AlO6ScY2 (P-6m2), (11-20) slab, 7.1 Å film by PBEsol -> ionization potential (IP) 5.12 eV
hexagonal FeSe, arsenic incorporated on the selenium sublattice (AsSe), 25% As by PBE -> unit-cell parameter a 3.792 Å, unit-cell parameter c 5.001 Å, average nearest-neighbor distance at the 6-coordinate dopant site 2.497 Å, ΔV/V (per-atom volumes) -2.209 %
AsO4P (Pnma), 2D sheet, 1 layer by PBE+D3(BJ) -> energy of cleavage 0.80 J m-2
Al3As3BiGa (R3m), neutral aluminum monovacancy (VAl) (next to 1 As and 3 Bi), 32-atom cell, from the pure elements by WC (remark: doubtful: it includes the strain energy of another functional's geometry) -> formation energy 0.56 eV
AlCl3, 2D sheet by r²SCAN -> CBM depth below vacuum 1.93 eV
AlBr2N2Nb (Pm), 2D sheet, 1 layer by PBE+D3(BJ) -> ionization potential (IP) 5.50 eV
HfSnO4 (P21/m) by PBEsol -> atomic volume 11.6 A^3/atom
GaHgInTe4 (I-4) by SCAN -> electron effective mass 0.08 m0